DFT results

bare W(110), surface W atom (bonded to 10 W, and to O of the adsorbate; level with the adsorbate-free surface's top heavy atom) beside the adsorbed product of the step MoO2Cl2 → MoO2Cl* + Cl*, coverage 0.88 per nm²
functional: r2SCAN ΔSCF on r2SCAN+rVV10 geometries
remark: its lab check passed, but had no case like this; the product may have lower forms
W 4f7/2 XPS peak position on a Fermi-referenced binding-energy scale calibrated with one measured line: 31.20 eV
tungsten 4f7/2 core-electron binding energy shift (ΔCEBE) from the same level in the substrate: -0.20 eV
initial-state contribution to the W 4f7/2 core-level shift relative to the substrate peak: -0.08 eV
ΔBE_final(W 4f7/2) vs. substrate peak: -0.12 eV